First-principles data

A neutral vacancy on the O sublattice (v_{O}) (site 2 of 2) in VIn2AlO6 [R3] (40-site supercell) was studied in HSE06, where its calculated largest E_g near the Fermi energy equals 2.449 eV, its calculated occupied-unoccupied gap equals 2.449 eV, its net spin magnetic moment per cell equals 8 Bohr magnetons and its largest local magnetic moment (spin contribution) equals 1.660 Bohr magnetons.

Within PBEsol+SOC, a Ce2O2S(11-20) slab [P-3m1] (3.9 Å slab) is found to have a calculated band gap E_g of 0.00 eV.

a MgY2Au(110) slab [P4/mmm] (5.2 Å slab) was studied in r2SCAN, where its WF equals 3.50 eV.

Within r2SCAN+SOC, a RhPd5(101) slab [P4/mmm] (10.6 Å slab) is found to have a WF of 4.81 eV.

Within PBEsol, Zr12In2BiSb [Fm-3] is found to have an enthalpy of formation of -0.33 eV per atom.

Within r2SCAN, a neutral vacancy on the Li sublattice (V_{Li}) (site 4 of 6) in Li14MnCuO9 [P3] (25-site supercell) is found to have a density of states N(E) averaged over approximately E_F ± 0.4 eV of 0.271 states/eV per atom, an electron spin polarization in an energy window around E_F of 20.38 %, a net spin magnetic moment per cell of 3.211 Bohr magnetons and a largest local magnetic moment (spin contribution) of 2.707 Bohr magnetons.

Ti3Bi [C2/c] was studied in HISS, where its density of states N(E) averaged over approximately E_F ± 0.4 eV equals 0.607 states/eV per atom.

Al substituting for W (Al_{W}) in orthorhombic tungsten diphosphide (25% Al doping) was studied in MN12-L, where its density of states N(E) averaged over approximately E_F ± 0.4 eV equals 0.270 states/eV per atom.

Within PBEsol, TiPtO4 [I41md] is found to have a m_e* of 0.95 m₀.

Within PBEsol, CaMn4Ge6 [I-42m] is found to have an a-axis length of 6.325 Å, a cell length c of 8.705 Å, a theoretical density of 6.632 g/cm3, a mean nearest-neighbour distance of 2.418 Å and a minimum nearest-neighbour distance of 2.323 Å.

a B2 CaPd(110) slab (14.7 Å slab) was studied in r2SCAN, where its specific surface energy equals 0.79 J m-2.

Within PET-MAD-S 1.6 (machine-learned potential), Ca2N2S [C2/c] is found to have an enthalpy of formation of -1.31 eV per atom.

The (110) surface of Mg4ZnSn3 [P4/mmm] (11.3 Å film) was studied in HSE06, where its calculated band gap E_g equals 0.00 eV.

Within r2SCAN+D3(BJ), neutral antisite Te on the Sn sublattice (Te_{Sn}) (next to 5 Se and 1 Te) in Sn2Se3Te [Pm] (24-atom cell, chemical potentials of the pure elements) is found to have a defect formation enthalpy ΔH_f of 1.20 eV.

Within HSE06, an Ag2Cr2SnS6(110) slab [C2/m] (10.3 Å slab) is found to have a calculated band gap E_g of 1.70 eV.

A neutral vacancy on the Si sublattice (V_{Si}) in lutetium pyrosilicate [P41212] (44-atom cell, chemical potentials of the pure elements) was studied in PBEsol, where its defect formation enthalpy ΔH_f equals 12.78 eV.